We ran transition-state theory on optB88-vdW//r²SCAN+rVV10 (no better than guessing on published processes) on the initial uptake of bis(2,4-dimethylpentadienyl)ruthenium after the inhibitor bis(dimethylamino)dimethylsilane (100 Pa; a layer with a one-molecule gap in each cell wherever it stays) on clean Ru(0001) surface versus an a-SiO₂ surface with 4.1 OH groups per nm² (precursor pressure of 10 Pa) (remark: r2SCAN+rVV10 missed its lab check on sticking probabilities; first steps on ideal surfaces, not a film's selectivity; one patch of a glass that a learned potential made; the slab has a lower form; this approach missed its lab check on selectivity; uptake on Ru(0001) may be too high; uptake on SiO2 may be too high) and found that its log10 of the uptake rate ratio of Ru(0001) to SiO₂ at 150 °C is 8.1, its log10 of the uptake rate ratio of Ru(0001) to SiO₂ at 250 °C is 7.3 and its log10 of the uptake rate ratio of Ru(0001) to SiO₂ at 350 °C is 6.3.